First-principles data

At the RPBE level, Cu_Ni at the Σ11 (113)[1-10] symmetric tilt grain boundary in CaF2-type NiSi2 (one solute atom per 0.72 nm²) (remark: not checked against measurements) shows a lowest segregation energy, referenced to a substitutional site in bulk NiSi2 (negative values favour segregation) of -0.42 eV.